First-principles data

4H-SiC (P63mc) doped with 7.6×10²⁰ cm⁻³ Ti (1.56% of the C sublattice), periodic array of neutral dopants, site beside 4 Si (quasi-cubic), at the undoped r2SCAN lattice, site symmetry m, no spin-orbit coupling by TASK on r2SCAN geometries (remark: not checked against measurements) -> calculated band center of the lowest impurity band in the band gap, measured from the valence band maximum 1.14 eV, calculated bottom of the lowest-lying impurity band within the bandgap, relative to the VBM 1.00 eV, calculated top of the lowest impurity band in the gap above the valence band edge 1.29 eV, fractional occupation of the lowest impurity band within the gap 100 %, localization on Ti of the lowest impurity band in the gap 45 %, share on Ti's neighbours of the lowest impurity band in the gap 23 %
MgZnO₂:Sn (space group Pmc2₁) with Sn substituting 12.5% of Zn, [Sn_Zn] = 2.6×10²¹ cm⁻³, ordered alloy, periodic array of neutral dopants, at the undoped r2SCAN lattice, no spin-orbit coupling by HSE06 on r2SCAN geometries (remark: not checked against measurements; the host is distorted throughout the cell) -> calculated band center of the lowest impurity band in the band gap, measured from the valence band maximum 0.11 eV, calculated bottom of the lowest-lying impurity band within the bandgap, relative to the VBM 0.01 eV, calculated top of the lowest impurity band in the gap above the valence band edge 0.16 eV, fractional occupation of the lowest impurity band within the gap 100 %, localization on Sn of the lowest impurity band in the gap 5 %, share on Sn's neighbours of the lowest impurity band in the gap 22 %
β-Ga₂O₃ (space group C2/m) doped with 3.2×10²¹ cm⁻³ I (5.56% substitution on the O sublattice), periodic array of neutral dopants, site beside 3 Ga (1 of them tetrahedral), at the undoped r2SCAN lattice, no spin-orbit coupling by LAK on r2SCAN geometries (remark: not checked against measurements; the valence band edge is ill-defined) -> calculated band center of the lowest impurity band in the band gap, measured from the valence band maximum 0.19 eV, calculated bottom of the lowest-lying impurity band within the bandgap, relative to the VBM -0.36 eV, calculated top of the lowest impurity band in the gap above the valence band edge 0.61 eV, fractional occupation of the lowest impurity band within the gap 100 %, localization on I of the lowest impurity band in the gap 33 %, share on I's neighbours of the lowest impurity band in the gap 6 %